First-principles data

At the r2SCAN level, the (100) AuCuSn8 surface (C222) (film 13.3 angstroms in thickness) (remark: doubtful) shows a N(E) within ~0.2 eV of EF of 0.430 states/eV per atom.

According to r2SCAN+rVV10, an ultrathin sheet of HfZrSe3Te (Pm) (3L) (remark: doubtful) has a N(E) within ~0.2 eV of EF of 0.069 states/eV per atom.

According to PW91, the (111) surface of fluorite-type PtAl2 (Fm-3m) (6.8 Å film) (remark: doubtful) has a N(E) within ~0.2 eV of EF of 0.412 states/eV per atom.

At the PBEsol level, Zr2TaC3 (P-3m1) shows a N(E) within ~0.2 eV of EF of 0.253 states/eV per atom.

At the PBE level, a thin (110)-oriented layer of SrHg (thickness ≈ 8 Å, Lu substituted for the outermost Sr) (remark: doubtful) shows a N(E) within ~0.2 eV of EF of 0.931 states/eV per atom.

At the PBE level, LiCoAs (P4/nmm) shows a N(E) within ~0.2 eV of EF of 0.788 states/eV per atom.

According to PBE, CaCo2Ge2 (I4/mmm) has a N(E) within ~0.2 eV of EF of 0.466 states/eV per atom.

At the PBE level, the (10-10) Ti3Ta3Ru4Cu2 surface (P-3m1) (film 7.6 angstroms in thickness) shows a N(E) within ~0.2 eV of EF of 0.863 states/eV per atom.

At the PBE level, CsCl-type CoSi shows a N(E) within ~0.2 eV of EF of 0.837 states/eV per atom, a spin polarisation of the electronic states near the Fermi level of -57.72 % and a largest atomic spin magnetic moment of 0.560 μB.

According to PBEsol, the (100) MnCoSi surface (Pnma) (film 8.4 angstroms in thickness) has a N(E) within ~0.2 eV of EF of 0.729 states/eV per atom, a spin polarisation of the electronic states near the Fermi level of -22.03 % and a largest atomic spin magnetic moment of 3.261 μB.

According to vdW-DF-C09, the (10-10) TaN surface (P63/mmc) (film 5.0 angstroms in thickness) has a N(E) within ~0.2 eV of EF of 0.598 states/eV per atom.

According to r2SCAN, Ga2NAs (P3m1) has a N(E) within ~0.2 eV of EF of 0.121 states/eV per atom.

According to PBE, the (11-20) surface of PbSnSb2 (P-6m2) (10.3 Å film) (remark: doubtful) has a N(E) within ~0.2 eV of EF of 0.505 states/eV per atom.

At the PBE+D3 level, Lu2InAl2As (Amm2) shows a N(E) within ~0.2 eV of EF of 0.301 states/eV per atom.

At the PBEsol+SOC level, a thin (0001)-oriented layer of Ni2In3 (thickness ≈ 11 Å, Si substituted for the outermost In) (remark: doubtful) shows a N(E) within ~0.2 eV of EF of 0.391 states/eV per atom.

At the PBEsol level, hexagonal close-packed Rh shows a N(E) within ~0.2 eV of EF of 1.587 states/eV per atom.